First-principles data

Within SevenNet-l3i5 (machine-learned potential), Mg2PtO4 (space group Cmmm) is found to have a B0 of 109 GPa.
Within PET-MAD-S 1.6 (machine-learned potential), Cs2HgPbCl6 (space group Fm-3m) is found to have a B0 of 28 GPa.
Within PET-OMAD-S (machine-learned potential), Cu2Al3 (space group P-3m1) is found to have a B0 of 106 GPa.
hexagonal yttrium nickel arsenide (YNiAs) (space group P63/mmc, #194) was studied in DFT (PBEsol), where its B0 equals 120 GPa.